First-principles data

formula & case & functional & remark & min. harmonic freq. in the band [cm-1] & max. harmonic freq. in the band [cm-1] \\
\hline
α-cristobalite SiO2(101) with 4.9 single silanols per nm² & band of the Si-O stretch of OH bonded to Si (mixed with the motion of the slab's own bonds; bend of OH bonded to Si; the higher in wavenumber of 2 such; 2 modes per cell) at the reacting site after the step O-HfBr3* + H2O → O-HfBr2(OH)* + HBr (earlier: HfBr4 binds at O-H and loses Br as HBr), 1.6 nm² cell & r2SCAN+rVV10 & such values missed their lab check in r2SCAN+rVV10; the product may have lower forms & 949 & 954 \\